Calculations on the (110) surface of TiFeSb (F-43m) (8.3 Å film) with BLYP yield a net magnetic moment of 0.32 μB/atom.
Calculations on a thin film exposing the (11-20) face of MnSb (t ≈ 8 Å, outermost Mn atoms replaced with Pt) with PBE yield a net magnetic moment of 0.56 μB/atom.